Computed values

lone iron adatom on suspended monolayer 1H-TaS$_{2}$ with a tantalum monovacancy; RPBE on rev-vdW-DF2 geometries (remark: the same calculation in r2SCAN+rVV10 missed its lab check); binding energy (at its deepest site, against the free atom, positive if bound) 7.94 eV; energy relative to an adatom on the pristine sheet (at its deepest site) -4.39 eV
one Ti atom on free-standing graphene with a six-atom hole (one ring) whose 6 rim atoms each carry one H; rev-vdW-DF2 on r2SCAN+rVV10 geometries (remark: the same calculation in r2SCAN+rVV10 missed its lab check; a site away from the opening is lower); binding energy (at its deepest site, against the free atom, positive if bound) 1.97 eV; energy relative to an adatom on the pristine sheet (at its deepest site) -0.20 eV
one palladium atom on an unsupported 1H-phase MoS$_{2}$ monolayer with one sulfur vacancy on the upper side; r2SCAN+rVV10 (remark: this method missed its lab check); binding energy (at its deepest site, against the free atom, positive if bound) 4.55 eV; energy relative to the free atom (at the transition state for passing through) 1.52 eV; energy relative to bulk Pd (at its deepest site) -0.11 eV; energy relative to bulk Pd (at the transition state for passing through) 5.96 eV; energy relative to an adatom on the pristine sheet (at its deepest site) -1.90 eV; energy relative to an adatom on the pristine sheet (at the transition state for passing through) 4.17 eV
one Ru atom on suspended graphene with a C mono-vacancy under 6% tensile biaxial strain; r2SCAN+rVV10 (remark: this method missed its lab check); binding energy (at its deepest site, against the free atom, positive if bound) 9.44 eV; energy relative to the free atom (at the transition state for passing through) -8.05 eV; energy relative to bulk Ru (at its deepest site) -2.77 eV; energy relative to bulk Ru (at the transition state for passing through) -1.37 eV; energy relative to an adatom on the pristine sheet (at its deepest site) -7.23 eV; energy relative to an adatom on the pristine sheet (at the transition state for passing through) -5.83 eV
one In atom on free-standing monolayer 1H-MoSe2 with one Se vacancy in the upper face; r2SCAN+rVV10 (remark: this method missed its lab check); binding energy (at its deepest site, against the free atom, positive if bound) 2.59 eV; energy relative to the free atom (at the transition state for passing through) 2.80 eV; energy relative to bulk In (at its deepest site) 0.05 eV; energy relative to bulk In (at the transition state for passing through) 5.45 eV; energy relative to an adatom on the pristine sheet (at its deepest site) -1.38 eV; energy relative to an adatom on the pristine sheet (at the transition state for passing through) 4.01 eV
one Pt atom on free-standing graphene with a six-atom hole (one ring) whose 6 rim atoms each carry one F; HSE06+rVV10 on r2SCAN+rVV10 geometries (remark: the same calculation in r2SCAN+rVV10 missed its lab check; a lower state that displaces an atom of the sheet isn't counted); binding energy (at its deepest site, against the free atom, positive if bound) 2.03 eV; energy relative to an adatom on the pristine sheet (at its deepest site) -0.43 eV
single Ni adatom on free-standing pristine monolayer h-BN under 2% biaxial tensile strain; HSE06+rVV10 on r2SCAN+rVV10 geometries (remark: the same calculation in r2SCAN+rVV10 missed its lab check); binding energy (at its deepest site, against the free atom, positive if bound) 0.33 eV; energy relative to the free atom (at the transition state for passing through) 4.89 eV
Na single atom + V_S(top) in free-standing 1T-HfS$_{2}$ monolayer; r2SCAN+rVV10 (remark: this method missed its lab check; a site away from the opening is lower); binding energy (at its deepest site, against the free atom, positive if bound) 2.16 eV; energy relative to bulk Na (at its deepest site) -1.03 eV; energy relative to an adatom on the pristine sheet (at its deepest site) 0.24 eV
single Ru adatom on a free-standing pristine 1H-NbS$_{2}$ monolayer; RPBE on rev-vdW-DF2 geometries (remark: the same calculation in r2SCAN+rVV10 missed its lab check); binding energy (at its deepest site, against the free atom, positive if bound) 5.30 eV; energy relative to the free atom (at the transition state for passing through) -2.33 eV
Se/graphene (single atom, free-standing sheet, C₆-ring vacancy with its 6 edge atoms replaced by N); rev-vdW-DF2 on r2SCAN+rVV10 geometries (remark: barely checked against measurements); binding energy (at its deepest site, against the free atom, positive if bound) 2.16 eV
one Sn atom on substrate-free monolayer 1H-MoSe$_{2}$ with a Mo-centred vacancy including three of its first-shell Se atoms (cut from the top face); RPBE on r2SCAN+rVV10 geometries (remark: the same calculation in r2SCAN+rVV10 missed its lab check); binding energy (at its deepest site, against the free atom, positive if bound) 2.40 eV; energy relative to an adatom on the pristine sheet (at its deepest site) -1.82 eV
cubic iridium (space group Fm$\bar{3}$m), defect pair formed by two off-centre O-on-Ir substitutionals, 108-site supercell, 3.05 Å apart, on lattice sites 3.85 Å apart, sharing no host neighbours, each O beside 3 Ir; PBEsol on rescaled r2SCAN geometries (remark: the same calculation in r2SCAN missed its lab check on indium's pairs in Cu and Ag; may include binding to the vacancy beside O; the interaction reaches far, so further shells and periodic images may matter); binding energy (positive if they attract) 0.280 eV
one W atom on free-standing monolayer GaSe with one Se vacancy in the upper face; r2SCAN+rVV10 (remark: this method missed its lab check); binding energy (at its deepest site, against the free atom, positive if bound) 6.48 eV; energy relative to the free atom (at the transition state for passing through) -1.29 eV; energy relative to bulk W (at its deepest site) 1.88 eV; energy relative to bulk W (at the transition state for passing through) 7.07 eV; energy relative to an adatom on the pristine sheet (at its deepest site) -5.49 eV; energy relative to an adatom on the pristine sheet (at the transition state for passing through) -0.30 eV
one W atom on free-standing pristine graphene sheet under 6% biaxial tension; r2SCAN+rVV10 (remark: this method missed its lab check); binding energy (at its deepest site, against the free atom, positive if bound) 1.21 eV; energy relative to the free atom (at the transition state for passing through) 0.62 eV; energy relative to bulk W (at its deepest site) 7.15 eV; energy relative to bulk W (at the transition state for passing through) 8.98 eV
Mn single atom + V_S(top) in free-standing 1T-TiS$_{2}$ monolayer; HSE06+rVV10 on r2SCAN+rVV10 geometries (remark: the same calculation in r2SCAN+rVV10 missed its lab check; a site away from the opening is lower); binding energy (at its deepest site, against the free atom, positive if bound) 2.88 eV; energy relative to an adatom on the pristine sheet (at its deepest site) 0.04 eV
one Rh atom on free-standing graphene with a divacancy whose 4 rim atoms are replaced by O; rev-vdW-DF2 on r2SCAN+rVV10 geometries (remark: the same calculation in r2SCAN+rVV10 missed its lab check); binding energy (at its deepest site, against the free atom, positive if bound) 2.30 eV; energy relative to the free atom (at the transition state for passing through) -0.73 eV; energy relative to an adatom on the pristine sheet (at its deepest site) -0.53 eV; energy relative to an adatom on the pristine sheet (at the transition state for passing through) 1.04 eV